{"compound": "amorphous InGaZnO4 (cooled at 3 K/ps)", "system": "O atom (of a hydroxyl; neighbours Zn at 1.88 Å (which has 4 O), In at 2.20 Å (6 O); H at 0.997 Å; 1.0 Å from the defect) at an O vacancy holding two H (charge +2; as one H on metal and a hydroxyl; the missing O was bonded to 1 In, 1 Ga and 2 Zn; nearest metals Ga at 1.9 Å, Zn at 2.1 Å, Zn at 2.5 Å, In at 2.6 Å and Ga at 3.5 Å)", "method": "r2SCAN", "remark": "such values missed their lab check; a learned potential made the glass; includes a lasting rearrangement of the glass", "electric quadrupole coupling constant C_Q of the O-17 nucleus [MHz]": -4.13, "ηQ": 0.62}